| Crystal | Symmetry | Theory | Result |
|---|---|---|---|
| tetragonal Ta₂CrFe | P4/mmm, no. 123 | r²SCAN | atomic volume 14.3 A^3/atom |
| KRhBr4 | C2/c | r²SCAN+rVV10 | effective mass mn* for electrons 5° away from the a axis 1.4 mₑ; electron effective mass along a direction 5° from the reciprocal axis c* 10 mₑ; electron effective mass along b 12 mₑ |